Crystal; Case; Method; Lowest unoccupied orbital energy of the slab on the vacuum scale after the step, once any gaseous product has left [eV]
(101) face of α-cristobalite (SiO2) bearing 4.9 single silanols (≡Si–OH) per square nanometre; "reaction O-AlMeCl* + H → O-AlMe* + HCl (ligand's removal by a hydrogen atom; following O-H* + AlMe2Cl → O-AlMeCl* + CH4; the grafted Al is bonded to one O and one OH of the surface), lateral cell size 1.63 nm²"; HSE06-D3(BJ)//r2SCAN+rVV10; -2.29